Calculations on the etch step *NH2 + *NH → *N + NH3(g) (NH3 forming from NH2 and a neighbouring NH; once the site has reacted with 3 HCl) on bare (0001) surface of β-Si3N4 (surface area of 1.50 nm² per cell) with HSE06-D3(BJ)//r²SCAN+rVV10 (remark: not checked against measurements; the initial surface may have a lower form; the surface is metastable, as it has a lower form) yield an activation barrier of 1.06 eV, an ETS − E_products(ads) of 1.49 eV and an overall energy barrier, desorption included (largest energy rise from any state to any later state) of 2.22 eV.
With r²SCAN+rVV10, we obtain for the reaction PH3(g) → PH2* + H* (dissociative adsorption) at the two atoms of one dimer (bare Si and bare Si) on clean Si0.5Ge0.5(001)-(2×1) (A = 2.46 nm² per surface cell) (remark: this method missed its lab check on barriers; one random arrangement of the alloy) a forward reaction barrier from the adsorbed state of 0.84 eV, a transition-state energy relative to the separated reactants of -0.53 eV and an Ea,rev of 1.79 eV.
Calculations on the reaction SiCl4(g) → SiCl3* + Cl* (dissociative adsorption) at two bonded surface atoms (bare Si and bare Si) on otherwise H-terminated Si(110) (A = 1.25 nm² per surface cell) with HSE06-D3(BJ)//r²SCAN+rVV10 (remark: r2SCAN+rVV10 missed its lab check on barriers) yield a forward reaction barrier from the adsorbed state of 0.35 eV, a transition-state energy relative to the separated reactants of -0.17 eV, an Ea,rev of 2.30 eV and an overall kinetic barrier (largest cumulative energy climb between any state and a later one) of 0.35 eV.
With ωB97M-V//r²SCAN+rVV10 with a CCSD(T) cluster correction, we obtain for the reaction O-AlMe2* + NH3 → O-AlMe(NH2)* + CH4 (co-reactant's ligand exchange; following O-H* + AlMe3 → O-AlMe2* + CH4; the grafted Al is bonded to one O and one OH of the surface) on low-cristobalite SiO2(101) with 4.9 single silanol groups per square nanometre (A = 1.63 nm² per surface cell) (remark: r2SCAN+rVV10 missed its lab check on barriers) a forward reaction barrier from the adsorbed state of 1.08 eV, a transition-state energy relative to the separated reactants of 0.10 eV and a barrier for the back reaction of the adsorbed products of 0.63 eV.
With optB88-vdW//r²SCAN+rVV10, we obtain for the reaction SiH3Me → SiH2Me* + H* (SiH3Me = methylsilane) on Ge(100)-(2×1), with one H on each dimer atom (1.28 nm² cell) (remark: r2SCAN+rVV10 missed its lab check on barriers) a transition-state energy relative to the adsorbed state of 1.61 eV and a transition-state energy relative to the separated reactants of 1.29 eV.
With HSE06-D3(BJ)//r²SCAN+rVV10, we obtain for the reaction N2H4(g) → NH2* + NH2* (dissociative adsorption; NH2 goes to the Ga atom and NH2 to the N atom) at two top atoms that surface each other across a trough (bare Ga and bare N) on clean (10-10) face of GaN (A = 1.32 nm² per surface cell) (remark: r2SCAN+rVV10 missed its lab check on barriers) a forward reaction barrier from the adsorbed state of 2.80 eV, a transition-state energy relative to the separated reactants of 0.70 eV and an Ea,rev of 2.29 eV.